Calculations on an As dangling-bond centre with one As, one Ga and one In neighbour near the interface of Al$_{2}$O$_{3}$ and As-terminated In$_{0.5}$Ga$_{0.5}$As(001) (1.4 Å into the In0.5Ga0.5As from interface 2, the lower As-terminated (001) face of In0.5Ga0.5As against Al2O3, total charge 0, reaction: among the atoms of As• + H2S, a step that forms As-S) with HISS (remark: one path at one site in one model; the start was held apart, and is no minimum; not checked against measurements) yield an E$_{FS}$ − E$_{IS}$ of -0.28 eV.
With r²SCAN+rVV10, we obtain for an O vacancy near the interface of SiO$_{2}$-on-Si(001) (structure model 3) (0.9 Å into the Si from interface 1, total charge 0, reaction: among the atoms of Si-Si + NH3, a step that breaks N-H and forms Si-H) (remark: one path at one site in one model; not checked against measurements) an E$_{FS}$ − E$_{IS}$ of -0.36 eV.
With r²SCAN+rVV10, we obtain for an O vacancy near the interface of SiO$_{2}$ on the polar faces of 4H-SiC (5.2 Å into the amorphous SiO2 from interface 1, the Si face, (0001), of 4H-SiC against SiO2, total charge 0, reaction: Si-Si + a free H atom → Si• + H-Si, or a bridge of H) (remark: one path at one site in one model; the start is hardly a minimum; not checked against measurements) an E$_{FS}$ − E$_{IS}$ of -1.91 eV.
With HISS, we obtain for a dangling bond of Ge3≡Ge• type near the Ge(001)/GeO$_{2}$ interface (1.5 Å into the Ge from interface 2, total charge 0, reaction: Ge• + HCl → Ge-Cl + H) (remark: one path at one site in one model; the released atom ends up bonded, not free; an end point may not be fully relaxed; the path dips below its start; the reactants have a lower arrangement; not checked against measurements) an E$_{FS}$ − E$_{IS}$ of 0.09 eV.